Cs3CuO3 (R3); PBE; calculated density: 4.16 g/cm3; energy above the convex hull of competing phases: 61 meV atom⁻¹; cohesive energy per atom: 3.09 eV atom⁻¹